r2SCAN predicts that PdRh2Te4 (C2/m, monoclinic) has an interband ε2 (0.5 eV) of 42, an interband ε2 (0.75 eV) of 33, an interband ε2 (1 eV) of 29, an interband ε2 (1.25 eV) of 31, an interband ε2 (1.5 eV) of 28 and an interband ε2 (2 eV) of 20.

r2SCAN predicts that Y2ScZn (Imm2, orthorhombic) has a reflectance (450 nm) of 53 %, a reflectance (550 nm) of 50 %, a reflectance (633 nm) of 49 % and a reflectance (650 nm) of 50 %.

r2SCAN predicts that CoPdPt (Cmcm, orthorhombic) has a unscreened plasma energy of free electrons of 5.44 eV, a least unscreened plasma energy over polarisations of 4.67 eV, a plasmonic quality −ε1/ε2 at 633 nm of 0.52, a sunlight absorbed by an opaque piece of 30 %, a daylight through a 10 nm film of 16 % and a width of hyperbolic range of 0.00 eV.

r2SCAN gives Ca2Pd3Ga4 (Cmce) an absorption of a small sphere in water (400 to 700 nm) of 26 μm²/μm³ and an absorption of a small sphere in water (700 to 1350 nm) of 3.8 μm²/μm³.

r2SCAN gives La2Pd4Ga3Sb (P-4m2, tetragonal) a states at Fermi level with spin-orbit coupling of 0.59 per eV per atom.

r2SCAN+rVV10 shifted to the HSE06 gap predicts that In3AsSe2S (Pmn2_1, orthorhombic) has a refractive index at long wavelengths of 2.70, an electronic permittivity of 7.32, a refractive index at 589 nm of 3.00, a birefringence at long wavelengths of 0.046, a birefringence at 589 nm of 0.266 and an onset of direct absorption at 1 per μm of 1.44 eV.

r2SCAN+rVV10 gives Ca2Ni (C2/m, monoclinic) a resistivity times mean free path along worst axis of 32.9 ×10⁻¹⁶ Ω m².

r2SCAN+rVV10 shifted to the HSE06 gap gives Na3GaBr4 (Cmmm) a refractive index at long wavelengths of 1.88, an electronic permittivity of 3.54, a refractive index at 589 nm of 1.94, a birefringence at long wavelengths of 0.015, a birefringence at 589 nm of 0.018 and a Abbe number of 20.

r2SCAN predicts that CaAuZnGa2 (Imm2, orthorhombic) has a wavelength (dip in reflectance) of 670 nm and a reflectance (dip in reflectance) of 55 %.

r2SCAN gives Ti5Ge3 (I4/mcm) a mean Bader charge (Ti) of 1.03 e and a mean Bader charge (Ge) of -1.71 e.

r2SCAN+rVV10 gives Bi2CuF12 (P-1, triclinic) a mean electron effective mass of 3.50 electron masses.

r2SCAN gives Li3SrCrN3 (R-3, rhombohedral) a quadrupole coupling size (Sr) of 43.1 MHz, a highest NQR line (Sr) of 7.18 MHz, a field gradient Vzz (Cr) of 2.50 ×10²¹ V/m², a field gradient's asymmetry (Cr) of 0.00, a quadrupole coupling size (Cr) of 9.07 MHz and a highest NQR line (Cr) of 4.54 MHz.

r2SCAN+U gives MgFeCrO4 (P4122) a bulk modulus of 192 GPa.

r2SCAN+rVV10 predicts that Fr3H2Br (P-3m1, trigonal) has a nearest neighbours (Fr–H) of 3.25 Å and a nearest neighbours (Fr–Br) of 3.62 Å.

r2SCAN predicts that Fe2AsTe3 (Pm, monoclinic) has an elastic constant (C46) of 1.1 GPa.

r2SCAN gives TaNb2O7F (Cmmm, orthorhombic) a field gradient Vzz (Ta) of 46.3 ×10²¹ V/m², a field gradient's asymmetry (Ta) of 0.65, a quadrupole coupling size (Ta) of 3547 MHz, a highest NQR line (Ta) of 726 MHz, a field gradient Vzz (Nb) of -15.7 ×10²¹ V/m² and a field gradient's asymmetry (Nb) of 0.83.

r2SCAN gives Ta4Mo3Pt (Pmmm) an elastic constant (C44) of 140 GPa, an elastic constant (C55) of 76.5 GPa and an elastic constant (C66) of 86.0 GPa.

r2SCAN+rVV10 predicts that Sn5TeSe4 (C2/m) has a reflectance (450 nm) of 66 %, a reflectance (550 nm) of 67 %, a reflectance (633 nm) of 64 % and a reflectance (650 nm) of 64 %.

r2SCAN predicts that SrHf3N4 (P63/mmc) has a daylight through a 10 nm film of 82 %, a width of hyperbolic range of 0.15 eV and a mean interband ε2 from 800 to 2500 nm of 14.

r2SCAN predicts that AgAu8Ga6 (R-3) has a mean Bader charge (Ag) of 0.13 e, a mean Bader charge (Au) of -0.56 e and a mean Bader charge (Ga) of 0.73 e.

r2SCAN shifted to the HSE06 gap predicts that TlH2AsO4 (Fdd2, orthorhombic) has a refractive index at long wavelengths of 1.77, an electronic permittivity of 3.14, a refractive index at 589 nm of 1.80, a birefringence at long wavelengths of 0.034, a birefringence at 589 nm of 0.035 and a Abbe number of 33.

r2SCAN+rVV10 predicts that the 193Ir nuclear gamma resonance (NGR) spectrum of Ba2IrGa2 (R-3m, rhombohedral) has an isomer shift against Ir metal (Ir) of 0.34 mm/s.

r2SCAN gives Au2In2Ga (P2_1/m, monoclinic) an interband ε2 (3 eV) of 7.1 and an interband ε2 (5 eV) of 3.7.

r2SCAN+rVV10 shifted to the HSE06 gap predicts that ScPSe3S (P-1, triclinic) has a computed onset above band gap of 0.18 eV, an onset of direct absorption at 10 per μm of 3.09 eV, a direct absorption at 589 nm of 0.036 per μm and an efficiency of an ideal solar cell 0.5 μm thick by direct absorption of 15.9 %.